| formula | space group | system | functional | remark | result |
|---|---|---|---|---|---|
| η-Ti3N2 | - | 15 GPa | mBEEF | - | N(E) within ~0.2 eV of E_F 0.343 states/eV per atom |
| SrAuSi | P63/mmc | - | PBEsol | - | N(E) within ~0.2 eV of E_F 0.689 states/eV per atom; Hill shear modulus 32.98 GPa; Young's modulus E in the Hill approximation 85.35 GPa; c11 141.1 GPa; c12 72.30 GPa; c13 37.43 GPa |
| SrAg5 | F-43m | at 1 GPa | HISS | doubtful | N(E) within ~0.2 eV of E_F 0.390 states/eV per atom |
| MgRh2In | Fm-3m | - | HSE06 | - | N(E) within ~0.2 eV of E_F 0.269 states/eV per atom; mean Fermi speed 8.653 10⁵ m/s |
| MoRh2Zn | P4/mmm | - | r2SCAN | - | N(E) within ~0.2 eV of E_F 0.580 states/eV per atom; mean Fermi speed 5.604 10⁵ m/s |
| MgHf2Ti | P4/mmm | - | HISS+SOC | - | N(E) within ~0.2 eV of E_F 0.509 states/eV per atom; mean Fermi speed 2.117 10⁵ m/s |
| Pb2BiNbO6 | P4/mmm | - | r2SCAN+rVV10 | - | N(E) within ~0.2 eV of E_F 0.188 states/eV per atom |
| Ti2InC MAX phase | - | under biaxial strain of +3.6% in the (10-10) plane | r2SCAN | - | N(E) within ~0.2 eV of E_F 0.314 states/eV per atom; energy difference ΔE with respect to the unstrained lattice 34.77 meV per atom; mean biaxial stress (tension positive) 9.595 GPa |
| Sn2O | P-3m1 | - | r2SCAN | - | N(E) within ~0.2 eV of E_F 0.361 states/eV per atom; mean Fermi speed 10.43 10⁵ m/s |
| Zn2Al | P-3m1 | - | rSCAN | doubtful: the k-mesh, or the interpolation on it, may be too coarse | N(E) within ~0.2 eV of E_F 0.212 states/eV per atom |
| NbRh3 | Pm-3m | - | PBEsol | - | N(E) within ~0.2 eV of E_F 0.551 states/eV per atom; mean Fermi speed 5.320 10⁵ m/s |
| Sc2CuSn | F-43m | - | rev-vdW-DF2 | - | N(E) within ~0.2 eV of E_F 1.898 states/eV per atom; mean Fermi speed 1.474 10⁵ m/s |
| Li2Ga | Cmcm | -2% uniaxial strain along [010] | HSE06 | - | N(E) within ~0.2 eV of E_F 0.195 states/eV per atom; energy difference ΔE with respect to the unstrained lattice 0.924 meV per atom; uniaxial stress (tension positive) -1.006 GPa |
| alpha-tungsten semicarbide | P-3m1 | - | LAK | - | N(E) within ~0.2 eV of E_F 0.447 states/eV per atom; mean Fermi speed 7.191 10⁵ m/s |
| ScTa5 | P-62m | - | PBEsol | - | N(E) within ~0.2 eV of E_F 1.267 states/eV per atom; orientationally averaged unscreened plasma frequency 3.546 eV; in-plane Drude plasma frequency 3.246 eV; Drude plasma energy ħω_p along the c axis 4.081 eV; orientation-averaged ρλ product 11.77 10⁻¹⁶ Ω m²; basal-plane ρλ 13.90 10⁻¹⁶ Ω m² |
| CoNiAgCu | Pmm2 | - | r2SCAN+rVV10 | - | N(E) within ~0.2 eV of E_F 0.671 states/eV per atom; mean Fermi speed 3.833 10⁵ m/s; spin polarization P close to the Fermi level -58.30 %; maximum spin magnetic moment on a single atom 2.079 Bohr magnetons |
| ZrPdGeSi | Pmn21 | - | AM05 | - | N(E) within ~0.2 eV of E_F 0.261 states/eV per atom |
| ZrCdIn2 | P4/mmm | - | HSE06 | - | N(E) within ~0.2 eV of E_F 0.262 states/eV per atom; Hill shear modulus 48.72 GPa; Young's modulus E in the Hill approximation 123.2 GPa; c11 147.5 GPa; c12 53.98 GPa; c13 55.74 GPa |
| TiMo5Ge2 | P-4m2 | - | LDA | - | N(E) within ~0.2 eV of E_F 0.454 states/eV per atom |
| MgYZn4 | P6/mmm | - | r2SCAN | - | N(E) within ~0.2 eV of E_F 0.471 states/eV per atom; orientationally averaged unscreened plasma frequency 5.861 eV; in-plane Drude plasma frequency 5.938 eV; Drude plasma energy ħω_p along the c axis 5.703 eV; orientation-averaged ρλ product 10.51 10⁻¹⁶ Ω m²; basal-plane ρλ 10.35 10⁻¹⁶ Ω m² |
| BiSbAs2 | R3m | - | HSE06+D3(BJ) | - | N(E) within ~0.2 eV of E_F 0.137 states/eV per atom; Hill shear modulus 24.30 GPa; Young's modulus E in the Hill approximation 60.72 GPa; c11 93.15 GPa; c12 29.15 GPa; c13 18.76 GPa |
| ScNb2Mg | P4/mmm | - | r2SCAN | doubtful: the average over energy may be far from the value at the Fermi level itself, and can even change the other way | N(E) within ~0.2 eV of E_F 1.061 states/eV per atom |
| FeCu4S4 | I-42m | - | r2SCAN+rVV10 | - | N(E) within ~0.2 eV of E_F 0.313 states/eV per atom; spin polarization P close to the Fermi level 92.65 %; maximum spin magnetic moment on a single atom 3.256 Bohr magnetons |
| Mg2LaSi2 | P4/mmm | - | PBEsol | - | N(E) within ~0.2 eV of E_F 0.345 states/eV per atom; orientationally averaged unscreened plasma frequency 3.830 eV; in-plane Drude plasma frequency 4.226 eV; orientation-averaged ρλ product 22.01 10⁻¹⁶ Ω m²; basal-plane ρλ 18.35 10⁻¹⁶ Ω m² |